Computed values

With optB88-vdW, we obtain for AsCuK2PRb3 (space group R3m) a Rb3K2CuP2–Rb3K2CuAs2 mixing energy (R-3m endmembers as reference) of -0.234 meV/atom.